DFT results

Calculations on Hf$_{3}$Te$_{2}$Se [R32] with PBEsol yield a density of 11.26 g/cm³, an average nearest-neighbour interatomic distance of 2.795 Å, a lattice parameter along the a axis of 6.271 Å, a unit-cell edge length c of 11.30 Å and a ⟨d⟩ from the Hf site to its 6 NNs of 2.816 Å.